At the r²SCAN+U level, the barium plutonium zirconium oxide Ba2PuZrO6 in Fm-3m shows a total magnetic moment per atom of 0.00 μB/atom.

At the r²SCAN+rVV10 level, CsCoRhSe3 in P21/m shows a total magnetic moment per atom of 0.00 μB/atom.

At the r²SCAN+U level, KPuSn2Cl8 in P-1 shows a total magnetic moment per atom of 0.42 μB/atom.

At the r²SCAN level, AlGa2Ir2NiV3 in Amm2 shows a total magnetic moment per atom of 0.00 μB/atom.

At the r²SCAN+rVV10 level, the cerium indium selenide CeInSe2 in R-3m shows a total magnetic moment per atom of 0.00 μB/atom.

At the r²SCAN level, the lanthanum nickel plutonium sulfide LaNiPuS4 in P21/m shows a total magnetic moment per atom of 0.55 μB/atom.

At the r²SCAN level, AlZnIr2Co2Zr2 in P-4m2 shows a total magnetic moment per atom of 0.00 μB/atom.

According to r²SCAN+U+rVV10, the potassium strontium copper chloride KSr3Cu4Cl12 in R32 has a total magnetic moment per atom of 0.05 μB/atom.

According to r²SCAN+rVV10, TlCu2ZrCl8 in P-1 has a total magnetic moment per atom of 0.00 μB/atom.

At the r²SCAN+rVV10 level, the Y-Fe compound Y2Fe in I4/mmm shows a total magnetic moment per atom of 0.00 μB/atom.

At the r²SCAN+U level, CoBa2TeO6 in Fm-3m shows a total magnetic moment per atom of 0.00 μB/atom.

According to r²SCAN, the rubidium potassium magnesium fluoride Rb2KMgF6 in I4/m has a total magnetic moment per atom of 0.10 μB/atom.

According to r²SCAN, the tantalum iron silicide Ta4FeSi3 in I4/mcm has a total magnetic moment per atom of 0.31 μB/atom.

At the r²SCAN level, NiIr2 in Cm shows a total magnetic moment per atom of 0.51 μB/atom.

At the r²SCAN+rVV10 level, GdSiTe3 in R-3 shows a total magnetic moment per atom of 0.00 μB/atom.

According to r²SCAN, the Ti-Sn compound Ti2Sn in Pnma has a total magnetic moment per atom of 0.00 μB/atom.

At the r²SCAN+rVV10 level, Yb2S3 in Ia-3 shows a total magnetic moment per atom of 0.20 μB/atom.

At the r²SCAN+U level, the copper indium plutonium oxide CuIn2PuO8 in P-1 shows a total magnetic moment per atom of 0.00 μB/atom.

According to r²SCAN, LaMnRhP2 in I-4m2 has a total magnetic moment per atom of 0.00 μB/atom.

According to r²SCAN+rVV10, the Ba-Sr-Au-Al compound BaSrAuAl in R3m has a total magnetic moment per atom of 0.14 μB/atom.

According to r²SCAN, the Zr-Co-Au-Al compound Zr3Co2AuAl3 in P-62m has a total magnetic moment per atom of 0.00 μB/atom.

According to r²SCAN+U, MnNi2GeO6 in R3 has a total magnetic moment per atom of 0.10 μB/atom.

According to r²SCAN+U+rVV10, the uranium vanadium chloride UVCl6 in C2/m has a total magnetic moment per atom of 0.00 μB/atom.

At the r²SCAN level, Mg4NiIr in P4/mmm shows a total magnetic moment per atom of 0.00 μB/atom.